Calculated properties

According to r²SCAN, an O atom (bonded to 1 In, 1 Ga and 1 Zn at 1.80 to 2.15 Å) in amorphous indium gallium zinc oxide with an atomic ratio of In:Ga:Zn = 4:1:1 (undefected host, quenched structure no. 6) (remark: such values missed their lab check; a learned potential made the glass) has a C_Q(¹⁷O) of 5.77 MHz and an EFG asymmetry parameter η of 0.37. At the DD-PBE0 on r2SCAN geometries level, an extra Mn atom in amorphous HfSiO4 (charge +4, Fermi level at mid-gap, mean over cells' lowest sites) (remark: not checked against measurements; a learned potential made the glass; charge or spin leaves the guest in some cells; this method may prefer other sites) shows a solution energy relative to an isolated Mn atom of 0.74 eV. At the RPBE level, an individual Si atom on an uncovered RuAl(110) substrate (remark: the same calculation in r2SCAN+rVV10 missed its lab check on barriers) shows a lowest hopping diffusion barrier of 1.190 eV. At the harmonic transition-state theory on rev-vdW-DF2 level, CH3CH2CH2(ads) → CH3CHCH2(ads) + H(ads) on Al-terminated NiAl(100) (remark: this method missed its lab check on barriers; the barrier may be too low, as DFT didn't follow the whole path) shows a log10 of the forward rate constant in s⁻¹ at 200 °C of 4.6, a log10 of the forward rate constant in s⁻¹ at 300 °C of 6.0, a log10 of the forward rate constant in s⁻¹ at 400 °C of 7.1 and a log10 of the reverse rate constant in s⁻¹ at 300 °C, per site at unit coverages of 2.1.